First-principles data

Crystal; Space group; Case; Theory; Remark; Result; experiment
Ag1 Ta3; Pm-3m; -; PET-OMat-S (machine-learned potential); -; cell volume per atom 18.0 Å3/atom; -
Hf1 Ti2; C2/m; uniaxial strain ∥ [001]: +2.4%, transverse dimensions constant; r²SCAN; -; calculated VBM–CBM gap 0.00 eV; -
Sr3HfSn2O9; P4/mmm; -; revTPSS; -; calculated lowest direct bandgap 2.582 eV; -
ordered YIn0.5Ga0.5O3; P-6m2; in the Sc2InGaO6 lattice; GGA-PBE; -; calculated lowest direct bandgap 2.871 eV; -
In2GaAl3P6; Cm; -; GGA-PBEsol; -; E_f -0.40 eV per atom; -
AuInTeSe; R3m; -; GGA-PBEsol; -; "near-Fermi-level density of states (DOS, window half-width ≈ 0.2 eV) 0.540 states/eV per atom; mean Fermi speed 7.102 10⁵ m/s"; -
Al4 B1 Ga1 N6; P3m1; -; GGA-PBEsol; -; cell volume per atom 9.9 Å3/atom; -
Na2TaNbO6; R-3; -; SevenNet-0 (machine-learned potential); -; frequency of the lowest Γ-point optical mode (negative values denote imaginary frequencies) -122.6 cm⁻¹; -
AlB2-type MgB2; -; -; GGA-PBE; -; "lattice parameter a 3.076 angstrom; length of lattice vector c 3.518 angstrom; ρ 2.646 g/cc; average nearest-neighbor distance ⟨dNN⟩ 2.017 angstrom"; a = 3.085, c = 3.521 Å (AlB2 type, 298 K), density 2.63 g/cm³ (X-ray density)
Pt2 S1 Se5 Sn1; -; free-standing 2D crystal, uniaxially strained in-plane by +0.5%, normal to a shortest lattice vector; GGA-PBE; doubtful; VBM depth below vacuum 5.57 eV; -
Ge1 Mg1 N4 Si2; I-4; -; DFT-LDA; doubtful: it includes the strain energy of another functional's geometry; E_f -0.94 eV per atom; -
Al1 As1 B1 Sb1; R3m; biaxially strained by +1.5% in the (0001) plane; MS2; -; near-Fermi-level density of states (DOS, window half-width ≈ 0.2 eV) 0.091 states/eV per atom; -